Zr4AsN2S in P-6m2, neutral S interstitial, 32-atom cell, from the pure elements
functional: PET-MAD-S 1.6 (machine-learned potential)
formation enthalpy: 3.67 eV

SbTe in P-3m1, no. 164, substitutional phosphorus impurity at the antimony site (P_Sb) (site 2 of 3), 1 in 24
functional: r²SCAN+rVV10
unit-cell parameter a: 4.286 Å
length of lattice vector c: 24.25 Å
⟨d⟩ from the doped site to its 6 NNs: 3.009 Å
relative change in volume per atom: -0.695 %

Bi3SeS3 in P2_1/m, no. 11, substitutional phosphorus impurity at the selenium site (P_Se), 1 in 4
functional: r2SCAN
electronic DOS in a window of about ±0.4 eV centered on the Fermi energy: 0.267 states/eV per atom

Ca2YGa6 in P6/mmm, (10-10) surface, 6.3 Å film
functional: r2SCAN
remark: doubtful
electronic DOS in a window of about ±0.2 eV centered on the Fermi energy: 0.612 states/eV per atom

Hg4Cd2STe5 in P3m1, no. 156
functional: r2SCAN
unit-cell parameter a: 4.577 Å
length of lattice vector c: 22.37 Å

Hf2Al2Ti2C5 in R-3m, no. 166, substitutional boron impurity at the carbon site (B_C) (5-fold site), 1 in 15
functional: r2SCAN
unit-cell parameter a: 3.353 Å
length of lattice vector c: 41.51 Å
⟨d⟩ from the doped site to its 5 NNs: 2.043 Å
relative change in volume per atom: 1.024 %

(111)-oriented Ti3Te surface in Pm-3m, no. 221, 11.8 Å film
functional: LDA
electronic DOS in a window of about ±0.2 eV centered on the Fermi energy: 1.143 states/eV per atom

(100)-oriented HgTl2SiSe4 surface in I-42m, no. 121, 11.9 Å film
functional: LDA
ionization potential (IP): 5.49 eV